Calculated properties

Q: What does HSE06 give for interstitial Li in tetragonal BaTiO3 in P4mm (with the pure elements as reservoirs) (remark: the perfect host is probably unstable at 0 K; a lower state may be missing; not checked against measurements)?
A: The defect formation enthalpy with the Fermi energy at midgap is -1.05 eV, the lowest-formation-energy charge state at midgap is 1 e and the defect formation energy ΔH_D,q (q = +1, E_F = E_V) is -2.72 eV.